TlBiO₂ (P2₁/m)
functional: r²SCAN+rVV10
formation energy: -1.10 eV per atom

Li₄SiO₄ (tetralithium silicate) (I4₁/amd)
functional: HSE06
formation energy: -2.34 eV per atom
experiment: Li4SiO4 (P21/m): formation enthalpy = -552.5 kcal/mol (298 K, crystalline, from the elements)

Li₂NiGa₂ (R3m)
functional: r2SCAN
formation energy: -0.29 eV per atom

Si₆I₇Br₇ (P1)
functional: r²SCAN+D4
formation energy: -0.56 eV per atom

MnSe2O5 (Fdd2)
functional: r²SCAN+U
formation energy: -1.13 eV per atom

CsGeICl₂ (Cm)
functional: HSE06
formation energy: -1.24 eV per atom

Sr₃Cu₂O₄ (Amm2)
functional: r2SCAN
formation energy: -2.02 eV per atom

NaMo₂O₆ (Cmcm)
functional: r2SCAN
formation energy: -2.11 eV per atom

LiFeTe₂ (I4̄2d)
functional: r2SCAN
formation energy: -0.46 eV per atom

SrGdRu₄P₄ (P4/mmm)
functional: r2SCAN
formation energy: -1.06 eV per atom

CaYAlO₄ (calcium yttrium aluminate) (I4mm)
functional: PBE
formation energy: -3.17 eV per atom

CsRbPa₂S₆ (P4/mmm)
functional: r²SCAN+rVV10
formation energy: -1.82 eV per atom

NH₄HPBr₃ (P1̄)
functional: r²SCAN+D4
formation energy: -0.45 eV per atom

NaCa2 (R-3m)
functional: PBE+D3
formation energy: 0.03 eV per atom

Cs₂HfF₆ (caesium hexafluorohafnate) (R3̄)
functional: LDA
formation energy: -3.61 eV per atom

SrPdCl6 (C2/c)
functional: r²SCAN+rVV10
formation energy: -1.49 eV per atom